Simulation summary

CCSD(T)//ωB97X-D3(BJ) run on the gas-phase dissociation NiF(OH) → Ni(OH) + F (remark: not checked against measurements; spin-contaminated) finished: energy required to break the bond at T = 0 K = 5.25 eV
B2GP-PLYP-D3(BJ)//ωB97X-D3(BJ) run on gas-phase dissociation TaCl5(SMe2) → TaCl5 + Me2S (remark: not checked against measurements) finished: energy required to break the bond at T = 0 K = 1.09 eV
r²SCAN-D4//ωB97X-D3(BJ) run on the gas-phase dissociation SiMe3(OEt) → SiMe2(OEt) + CH3 (remark: not checked against measurements) finished: energy required to break the bond at T = 0 K = 3.66 eV
r²SCAN-D4//ωB97X-D3(BJ) run on the gas-phase dissociation AsH → As + H (remark: not checked against measurements) finished: energy required to break the bond at T = 0 K = 2.83 eV